formula & symmetry & functional & remark & result \\
\hline
BaPtF$_4$ & I4/mcm & r2SCAN & - & ε$_∞$ (r2SCAN) 2.67 \\
LuMg$_2$TaN$_4$ & P2/c & a fit to the RPA's screening (on r²SCAN's bands) & - & inverse range of the dielectric screening 1.42 Å⁻¹ \\
EuYAl2O6 & Pmn21 & r2SCAN & - & net spin moment 0.60 μB per atom \\
Li$_3$NbO$_4$ & Pmn2$_1$ & G0W0 with the Bethe-Salpeter equation (from r²SCAN) & - & G0W0-BSE energy of the first direct exciton 5.95 eV; calculated exciton binding energy included in the optical gap 2.42 eV \\
K$_4$BaO$_3$ & I$\bar{4}$m2 & HSE06 & - & calculated smallest valence-to-conduction band separation at the same k-point 3.15 eV; theoretical density 3.04 g/cm3; ΔE vs. competing phases 65 meV per atom \\
YInSe$_2$ & R$\bar{3}$m & HSE06 & - & calculated smallest valence-to-conduction band separation at the same k-point 2.06 eV \\
BaBe(PO4)F & Cc & HSE06 & - & calculated smallest valence-to-conduction band separation at the same k-point 8.34 eV \\
NdMo2SiN & Cmcm & PBE & - & mean atomic volume 16.4 Å³/atom \\
K$_2$Ti$_4$F$_{13}$ & Fmmm & r²SCAN+U & the magnetic order is undecided & highest magnetic moment on any atom 1.06 Bohr magnetons; saturation magnetic polarisation J$_s$ 0.00 T; Fermi-level spin polarization magnitude 0.0 %; magnetic energy difference ΔE = E$_{other}$ − E$_{FM}$ (lowest-energy other order) -3 meV per magnetic atom \\
KScW$_2$O$_8$ & P2/c & HSE06 & - & calculated smallest valence-to-conduction band separation at the same k-point 4.76 eV \\
MgRuSe$_2$ & P$\bar{3}$m1 & r²SCAN+rVV10 & - & ΔE$_f$ -0.71 eV/atom \\
cubic CsPbI$_3$ & - & HSE06 with spin-orbit coupling & - & difference between the direct and fundamental band gaps (HSE06+SOC) 0.00 eV; HSE06 energy gap without minus with spin-orbit interaction 1.36 eV \\
FrKAu$_2$Cl$_6$ & P1 & HSEsol & - & net spin moment 0.00 μB per atom \\
Ca$_4$CoO$_5$ & I4/m & r²SCAN+U+rVV10 & - & ΔE$_f$ -2.85 eV/atom \\
Cs2NbSeCl5 & I4mm & HSE06 & - & ΔE$_f$ -1.69 eV/atom \\
Li$_{17}$Mn$_7$SeO$_{25}$ & C2 & r²SCAN+U & - & ΔE$_f$ -2.08 eV/atom \\